{"compound": "surface-hydroxylated anatase TiO2(001) (4.7 OH_t/nm²)", "system": "surface O atom (bonded to 2 Ti, and to Hf of the adsorbate; 0.9 Å below the adsorbate-free surface's top heavy atom) beside intact adsorbed HfI4, coverage 0.78 per nm²", "method": "r²SCAN+rVV10", "remark": "the real surface's full reconstruction is left out", "distance from O to its nearest bonded Ti neighbour [Å]": 1.93, "max. O-Ti bond distance [Å]": 2.10, "oxygen–hafnium bond distance to the adsorbate [Å]": 2.08}